Computed values

At the r²SCAN level, Mn2ZnAl in P4/mmm shows a bulk elastic modulus of 95 GPa.
At the the study of a defect (r²SCAN, along one configuration coordinate) level, P on S's site in Na2Li2Zn3S5 in R3m shows a total Huang-Rhys (HR) factor of the defect centre of 14.2.